First-principles data

[r2SCAN+rVV10] InGaZnO₄ glass, reaction Zn-O + H2 → Zn-H + H-O of one molecule with one Zn-O bond, at one 2.05 Å bond chosen for a low-lying TS, where the attacked Zn has 4 O neighbors and the leaving O has 2 Ga and 2 Zn, at 99°, 113° and 126° to the bond (remark: a learned potential made the glass; other bonds change too; reducing the cations instead may be far more favourable): zero-point correction to ETS, with the free gas and the empty glass as reference = 0.11 eV, zero-point energy correction to the reaction energy (relative to the free gas and the empty glass) = 0.21 eV